We ran r2SCAN+D4 on a neutral As vacancy (4-fold site) in AlB3P2As2 (P3m1) (32-atom cell, from the pure elements) (remark: doubtful: it includes the strain energy of another functional's geometry) and found that its defect formation energy is 0.37 eV.

When the (100) facet of TiPt2Zn2 (C2/m) (9.2 Å thick layer) is calculated with HSEsol (remark: doubtful: it includes the strain energy of another functional's geometry), the surface energy is 2.01 J/m².

We ran GGA-PBEsol on K2H2SeS (P1) and found that its density is 1.624 g/cm³, its mean distance to the nearest neighbour is 2.001 Å, its lattice constant a is 6.705 Å, its lattice constant b is 6.786 Å, its lattice constant c is 9.806 Å and its mean distance from Se to its nearest neighbour is 1.486 Å.

When Hf incorporated on the Zr sublattice (HfZr) in CrB-type ZrAl (Cmcm) (substituted fraction x = 1/12) is calculated with GGA-PBEsol, the substitution energy is 0.14 eV.

We ran r²SCAN on the (010) facet of Nb5Cr (Cmmm) (20.0 Å thick layer) (remark: doubtful: the k-mesh, or the interpolation on it, may be too coarse) and found that its work function is 4.55 eV.

We ran r²SCAN on a neutral missing W atom (VW) (site 1 of 2) in TaWMoP3 (Pmm2) (48-atom host supercell) and found that its mean outward shift of the defect site's first shell of neighbours is -0.049 Å and its largest shift of a host atom is 0.069 Å.

We ran GGA-PBEsol on a neutral Lu vacancy (next to 6 Se) in Lu4Se3S (Pm-3m) (32-atom cell) and found that its density of states within about 0.4 eV of the Fermi level is 0.416 states/eV per atom.

When the (100) facet of Ta2Nb4CN5 (C2/m) (11.3 Å thick layer) is calculated with GGA-PBEsol, the calculated band gap is 0.00 eV.